Simulation summary

Hf4Zr2C3O2 (C2) by GGA-PBEsol → formation enthalpy -1.61 eV atom⁻¹
Hf3TiS5Se3 (Cm), two-dimensional structure, thickness of 2 layers by rVV10 → directionally averaged hole effective mass (harmonic mean) 0.217 mₑ
Co3Ni5Cu2 (P3m1) by SevenNet-l3i5 (machine-learned potential) → bulk modulus B_0 220 GPa
Ti8ZnSb2 (C2/m), (001) surface, 19.1 Å film by HSE → calculated bandgap 0.00 eV
Zr3MnAl3Si2 (P-62m) by GGA-PBEsol → electronic density of states near the Fermi level (within about 0.4 eV) 0.589 states/eV per atom
Cd4SSe2Te (I-42m), (100) surface, 12.2 Å film by HISS (remark: doubtful: it includes the strain energy of another functional's geometry) → surface energy per unit area 0.75 J/m2
NbW2(100) slab (Cmmm), 8.0 Å slab by r2SCAN+rVV10 → electronic density of states near the Fermi level (within about 0.2 eV) 0.847 states/eV per atom
Ca2Pd2Cu, (100)-oriented film, thickness ≈ 7 Å, indices referred to the ordered cell, Ba substituted for the outermost Ca by r²SCAN → work function Φ 2.32 eV
xenotime-type ScAsO4(110) slab, 7.1 Å slab by LDA → calculated min. direct gap 3.290 eV
In2Al3Ga3P6Sb2 (Cm) by r²SCAN → excess enthalpy over a mechanical mixture of P3m1 InGa3P3Sb and P3m1 InAl3P3Sb 1.981 meV/atom
YCuS2 (Pnma), arsenic incorporated on the sulfur sublattice (4-fold site), substituted fraction x = 1/16 by GGA-PBEsol (remark: doubtful: the moment doesn't fit the electron count, so bands are partly filled on this k-mesh) → total spin magnetic moment of the cell 0.668 μB, largest on-site spin moment 0.155 μB
Ba3SrCa2Mg2 (Immm) by vdW-DF-cx (remark: doubtful: it includes the strain energy of another functional's geometry) → excess enthalpy over a mechanical mixture of Immm Ba3Sr3Mg2 and Immm Ba3Ca3Mg2 -1.432 meV/atom
Hf2CSb (R-3m) by r²SCAN → formation enthalpy -0.78 eV atom⁻¹
TaPt3Ni (C2/c) by GGA-PBEsol → electronic density of states near the Fermi level (within about 0.2 eV) 0.882 states/eV per atom
Co2Al3 (R-3m) by GGA-PBEsol (remark: without LO-TO splitting) → highest optical phonon frequency at Γ 366 cm⁻¹
Ba2CuGe3 (Fmmm), neutral germanium vacancy defect (site 1 of 2), 24-atom cell, chemical potentials of the pure elements by PET-OMAD-S (machine-learned potential) → E_form 1.99 eV
VAl2B2O7 (R32) by TASK → largest on-site spin moment 2.749 μB
Sr2ZnSb2 (Ibam) by HSE → formation enthalpy -0.96 eV atom⁻¹
Li4Ba3Bi4 (C2/m) by vdW-DF3-opt2 → electronic density of states near the Fermi level (within about 0.4 eV) 0.196 states/eV per atom
Hf2V2C3(001) slab (C2/m), 14.9 Å slab by HSE (remark: doubtful: it includes the strain energy of another functional's geometry) → surface energy per unit area 2.15 J/m2
Zr3Te2 (I4/mmm), neutral tellurium vacancy defect, 25-site supercell by r2SCAN+D3(BJ) → average nearest-neighbor outward relaxation at the defect site -0.047 Å, largest host-atom relaxation distance 0.076 Å
Cs2Pd2CoS4 (Fmmm), neutral cesium vacancy defect, 36-atom cell, chemical potentials of the pure elements by GGA-PBEsol → E_form 2.23 eV
α-quartz GeO2 (P3121), molybdenum incorporated on the germanium sublattice, substituted fraction x = 1/9 by r²SCAN → substitution energy 1.00 eV
Mg3BN3(110) slab (P4/mmm), 4.4 Å slab by mTASK → ionization energy 3.75 eV
Pb2HgS3(100) slab (C2/m), 6.0 Å slab by GGA-PBEsol → calculated min. direct gap 0.252 eV
NiAs-type TiSe (P63/mmc), nickel incorporated on the titanium sublattice, substituted fraction x = 1/18 by PET-OMat-S (machine-learned potential) → substitution energy 1.55 eV
anti-PbCl2-type Rb2Te(010) slab, 8.2 Å slab by HSE → nearest-neighbor distance averaged over all atoms 3.498 Å, distance between the top and bottom atomic planes of the slab 6.836 Å, minimum nearest-neighbour distance 3.444 Å
SrLaIr2Ga2 (P-3m1) by vdW-DF-cx (remark: doubtful: it includes the strain energy of another functional's geometry) → formation enthalpy -0.59 eV atom⁻¹
Ta2Co3 (Fdd2) by rev-vdW-DF2 → electronic density of states near the Fermi level (within about 0.4 eV) 0.896 states/eV per atom
Pt(311) slab, 9.5 Å slab by WC → electronic density of states near the Fermi level (within about 0.2 eV) 1.825 states/eV per atom
zinc-blende ZnS, rhodium incorporated on the zinc sublattice, x_Rh = 6.25% by HSE → calculated max. energy gap near E_F 2.144 eV, calculated HOMO-LUMO gap 2.144 eV, total spin magnetic moment of the cell 3 μB, largest on-site spin moment 1.866 μB; vs expt.: undoped ZnS (sphalerite, F-43m): band gap 3.6 eV (at Γ)
Fe3Pt2Ni (P4/mmm), (101) surface, 10.3 Å film by r²SCAN → surface energy per unit area 2.17 J/m2